TiNbO4 (Cmmm), +3% uniaxial strain along [001]; DFT-r2SCAN; density of states within about 0.2 eV of the Fermi level: 0.661 states/eV per atom
Mo (No. 225); PET-MAD-S 1.6 (machine-learned potential) (remark: doubtful: the cell is unstable against strain in DFT); elastic constant C11: 76.73 GPa; elastic constant C12: 206.1 GPa; elastic constant C44: -39.91 GPa
V2N (No. 136); DFT-PBE (remark: without LO-TO splitting); highest zone-center phonon frequency: 666 cm⁻¹
ScInGa2O6 (No. 164); DFT-PBEsol; calculated band gap: 1.9 eV
chalcopyrite CuGaSe2 (No. 122), +1% uniaxial deformation along [110]; HSEsol; calculated smallest direct gap: 1.236 eV [experiment: unstrained CuGaSe2 (chalcopyrite, I-42d): band gap = 1.63 eV (298 K)]
GaB2N2P (No. 156); GLLB-SC; mean electron effective mass: 0.34 electron masses
Li2PdH4 (No. 139), (001) biaxial strain, ε = -1.5%; HSE06@PBE (remark: doubtful: the step to a band edge, which was taken from another method's bands, may not hold here); calculated band gap: 2.3 eV
ZnMnSeTe (No. 166), FM; DFT-PBEsol; net magnetic moment: 1.1 μB per atom